| Formula | Space group | Case | Method | Remark | ΔEf [eV] |
|---|---|---|---|---|---|
| rhombohedral ordered Ge₀.₇Si₀.₃ | R3m, #160 | neutral V_Ge center (site 5 of 7), 30-atom cell, Si-rich | SevenNet-l3i5 (machine-learned potential) | - | 1.4 |
| monoclinic ordered AlSe₀.₈₇₅S₀.₁₂₅ | Cm, #8 | neutral Liᵢ center, 32-atom cell, from the pure elements | MACE-MPA-0+D3(BJ) (machine-learned potential) | - | -1.3 |
| tetragonal Y₂ScInN₄ | I4/mmm, #139 | neutral Yᵢ center, 32-atom cell, from the pure elements | DFT (LDA) | doubtful: it includes the strain energy of another functional's geometry | 4.8 |
| AuCu3-type YSn₃ | Pm3̄m, #221 | neutral Y_Sn center, 32-atom cell, Y-rich | DFT-r2SCAN | doubtful | -1.5 |
| hexagonal WVS₄ | P6̄m2, #187 | neutral interstitial vanadium, 24-atom cell, from the pure elements | r²SCAN+D3(BJ) | doubtful: the cells may differ in a second way, such as a distortion that only some of them made, so their differences needn't come from the stated change | -1.2 |
| cubic Cu₇Ni | Fm3̄m, #225 | neutral V_Ni center, 32-atom cell, Ni-rich | SCAN | doubtful: it includes the strain energy of another functional's geometry | 1.3 |
| ordered GaTe₀.₅Se₀.₅ | - | neutral V_Te center (site 3 of 3) in a sheet, 36-atom cell, from the pure elements | PET-MAD-S 1.6 (machine-learned potential) | - | 2.5 |
| monoclinic SnGe₂SiO₈ | C2/m, #12 | neutral V_O center (next to 2 Ge and 1 Sn), 36-atom cell, from the pure elements | DFT-PBE | doubtful: it includes the strain energy of another functional's geometry | 3.0 |
| trigonal TaWSSe₃ | P3m1, #156 | neutral Sᵢ center, 24-atom cell, from the pure elements | DFT (LDA) | doubtful: it includes the strain energy of another functional's geometry | 0.8 |
| vanadium aluminium carbide MAX phase | P6₃/mmc, #194 | neutral Al_V center, 32-atom cell, from the pure elements | DFT-r2SCAN | - | 1.5 |
| rhombohedral SnGeSSe | R3m, #160 | neutral V_S center, 28-atom cell, from the pure elements | PET-MAD-S 1.6 (machine-learned potential) | doubtful: it relaxed to a cell whose proportions differ from the given one's by over 8% | 2.3 |
| orthorhombic ordered Sc₀.₇₅Al₀.₂₅N | Pmmm, #47 | neutral V_N center (site 3 of 3), under +0.75% of biaxial strain in the (100) plane ({110} on the underlying cubic axes), 32-atom cell, from the pure elements | DFT (LDA) | doubtful: it includes the strain energy of another functional's geometry | 4.4 |
| tetragonal zinc germanium diphosphide | P4̄m2, #115 | neutral Liᵢ center, 32-atom cell, from the pure elements | DFT-PBE | doubtful: it includes the strain energy of another functional's geometry | 0.0 |
| monoclinic Mg₂SiGeO₆ | Cm, #8 | neutral V_O center (next to 2 Ge, 1 Mg and 1 Si), 30-atom cell, from the pure elements | MACE-MPA-0 (machine-learned potential) | - | 4.4 |
| trigonal SnGe₇Si₄ | P3m1, #156 | neutral V_Si center (site 4 of 4), 36-atom cell, from the pure elements | DFT (LDA) | doubtful: it includes the strain energy of another functional's geometry | 2.9 |
| monoclinic ordered Mg₀.₃₇₅Zn₀.₆₂₅O | Cm, #8 | neutral Mg_Zn center (site 2 of 4), 32-atom cell, from the pure elements | AM05 | doubtful: it includes the strain energy of another functional's geometry | -2.4 |